First-principles data

OFR2 predicts that UZr2O6 in C2/m has a largest atomic spin magnetic moment of 1.944 Bohr magnetons.
WC gives CrO in P4₂/mmc, No. 131 (-2.4% (001) biaxial strain, out-of-plane dimension fixed) a largest atomic spin magnetic moment of 2.863 Bohr magnetons.
PBE0-1/3 gives C₁₂H₁₄MnN₄O₁₄ in P1̄, No. 2 (pressurized to 1.5 GPa) a largest atomic spin magnetic moment of 4.498 Bohr magnetons.
HSE06 predicts that C₄H₂₄Cl₂N₈NiO₈Se₄ in P1̄, No. 2 has a largest atomic spin magnetic moment of 1.661 Bohr magnetons.
WC predicts that rhombohedral BiFeO₃ in R3c, No. 161 (biaxial ε∥ = -1%, (112̄0) plane) has a largest atomic spin magnetic moment of 3.586 Bohr magnetons. Experiment gives unstrained BiFeO3 (R3c) an ordered moment of 3.8 μB (for Fe, approximate).
PBEsol+SOC predicts that Cs₂RuF₆ in P3̄m1, No. 164 has a largest atomic spin magnetic moment of 1.496 Bohr magnetons and a maximum absolute local orbital moment of 0.314 Bohr magnetons.
PBEsol+SOC predicts that β2-Na₂UF₆ has a largest atomic spin magnetic moment of 1.566 Bohr magnetons and a maximum absolute local orbital moment of 2.876 Bohr magnetons.
PBEsol gives CrPd₉Au₂ in I4/mmm, No. 139 (ordering with I4/mmm symmetry, 56% of pairs unlike) (remark: doubtful) a largest atomic spin magnetic moment of 2.775 Bohr magnetons and a ΔE relative to the P4/mmm configuration of 7.856 meV atom⁻¹.